{"formula": "chalcopyrite InGaP₂", "xc": "r2SCAN+D3(BJ)", "E_form [eV per atom]": -0.43}